Simulation summary

PET-MAD-S 1.6 (machine-learned potential) predicts that a neutral Cu vacancy (V_{Cu}) (site 3 of 3) in monoclinic Cu3Pt [No. 12] (32-atom supercell, Cu-rich conditions) has a formation energy of 1.40 eV.